{"compound": "BiRuO3", "space_group": "R3c", "system": "under biaxial strain of +1.5% in the (0001) plane", "method": "GGA-PBEsol", "out-of-plane strain ε_⊥ for the (0001) orientation [%]": -1.537}
{"compound": "HfMoS4", "space_group": "P-6m2", "method": "LDA", "remark": "doubtful: it includes the strain energy of another functional's geometry", "E_f [eV atom⁻¹]": -1.22}
{"compound": "TiHf2NbO8", "space_group": "C2/m", "method": "PET-OMat-S (machine-learned potential)", "remark": "without LO-TO splitting", "top zone-centre optical mode [cm⁻¹]": 772}
{"compound": "Al4PN2Sb", "space_group": "Pmm2", "method": "GGA-PBEsol", "density [g/cm^3]": 3.715, "⟨d_NN⟩ [Å]": 2.137, "length of lattice vector a [Å]": 3.616, "cell length b [Å]": 3.641, "cell length c [Å]": 9.802, "mean N-site bond distance (CN = 4) [Å]": 1.992}